the aqueous cleavage of the Si-N bond of Si(CH3)(NH2)2-NHSiH3 (a cluster model of SiCN) by two HF (3 further explicit waters, etchant at 1 mol/L, its parts already together, associative path) was studied in ωB97M-V/SMD//B3LYP-D4 (remark: this method missed its lab check), where its third-intermediate (adduct) electronic energy relative to the reactants at infinite separation equals -166.1 kJ/mol, its TS4 electronic energy for the H-transfer step referenced to the reactants at infinite separation equals -134.7 kJ/mol, its electronic energy of the adduct formed as the fourth intermediate, taking the reactants at infinite separation as zero equals -149.2 kJ/mol, its electronic energy of transition state 5 (H transfer) vs. separated reactants equals -125.5 kJ/mol, its electronic energy of the 5th intermediate (adduct) minus the sum of the electronic energies of the isolated reactants equals -135.5 kJ/mol and its electronic energy of transition state 6 with respect to the isolated reactants, Si-N cleavage equals -127.1 kJ/mol. Within ωB97M-V/SMD//B3LYP-D4, water-induced Si–N bond scission in aqueous Si(NH2)3-N(CH3)SiH3 (a molecular model of SiCN) (3 further explicit waters, in pure water, associative path) (remark: this method missed its lab check) is found to have a third-intermediate (adduct) electronic energy relative to the reactants at infinite separation of -73.9 kJ/mol, a TS4 electronic energy for the H-transfer step referenced to the reactants at infinite separation of -41.0 kJ/mol, an electronic energy of the adduct formed as the fourth intermediate, taking the reactants at infinite separation as zero of -52.4 kJ/mol and an Eel(TS5, Si–N cleavage) − Eel(separated reactants) of -34.9 kJ/mol.